DFT-PBEsol run on LaRu2SiAs (I4mm), (100) surface, 12.6 Å film finished: computed band gap = 0.00 eV
DFT (r2SCAN) run on TiNb4 (C2/m, #12), (110) slab, d_slab = 13.0 Å finished: computed band gap = 0.00 eV
r2SCAN+D3(BJ) run on ZrMoSe4 (Cm, #8), 2D slab, 1-layer-thick film finished: computed band gap = 0.38 eV
hybrid DFT (HSE06) run on BaCaCdPAs (Cmc2_1, #36), (100) slab, d_slab = 4.4 Å finished: computed band gap = 1.29 eV
DFT (r2SCAN) run on Hf4MnFe3 (P4/mmm, #123) finished: computed band gap = 0.00 eV
DFT (r2SCAN) run on Mn2IrN (P-6m2, #187), (11-20) slab, d_slab = 11.9 Å (remark: doubtful) finished: computed band gap = 0.00 eV
HISS run on MnCo4Al5 (P4/mmm, #123), (110) slab, d_slab = 8.0 Å finished: computed band gap = 0.00 eV
HISS run on La8AgCu2 (C2/m, #12) finished: computed band gap = 0.00 eV
HISS run on Lu2MoO6 (I-42m, #121), (101) slab, d_slab = 3.9 Å finished: computed band gap = 5.70 eV
HSEsol run on HfGe2 (P6222), (0001) surface, 21.0 Å film finished: computed band gap = 0.00 eV; vs expt.: bulk HfGe2 (Cmcm): band gap 0 eV (a metal, no gap)
hybrid DFT (HSE06) run on CsCrSe2 (R-3m, #166), (11-20) slab, d_slab = 9.6 Å finished: computed band gap = 1.05 eV
hybrid DFT (HSE06) run on InGa4ScN6 (Pmm2, #25) finished: computed band gap = 2.46 eV
r2SCAN+rVV10 run on Zr2RhAu6 (C2/m, #12), (001) slab, d_slab = 12.5 Å finished: computed band gap = 0.00 eV
HISS run on Fe4Rh5Cu (P4/mmm, #123), (101) slab, d_slab = 11.7 Å finished: computed band gap = 0.00 eV
r2SCAN+rVV10 run on BiIn3Se6 (P21/m), (010) surface, 8.3 Å film finished: computed band gap = 1.85 eV
DFT (r2SCAN) run on CaZn2GaAl (I-4m2), (100) surface, 10.1 Å film finished: computed band gap = 0.00 eV
hybrid DFT (HSE06) run on MgTl2Cl4 (C2/m) finished: computed band gap = 4.29 eV
hybrid DFT (HSE06) run on Ra2PdO3 (Immm) finished: computed band gap = 1.44 eV
hybrid DFT (HSE06) run on ordered In0.2Ga0.4Al0.4P (I-4m2, #119), (100) slab, d_slab = 7.8 Å finished: computed band gap = 1.80 eV
HSE03+SOC run on MgAl2Se4 (R-3m) finished: computed band gap = 1.81 eV
DFT (r2SCAN) run on CsRb2K2LiBi2 (R-3m) finished: computed band gap = 0.70 eV
hybrid DFT (HSE06) run on VAu (P2_1/m, #11), (100) slab, d_slab = 8.2 Å finished: computed band gap = 0.00 eV
hybrid DFT (HSE06) run on ZrPtSi (P-62m), (10-10) surface, 20.8 Å film finished: computed band gap = 0.00 eV
DFT-PBEsol run on Bi2S2Se (Immm), (010) surface, 5.5 Å film finished: computed band gap = 1.34 eV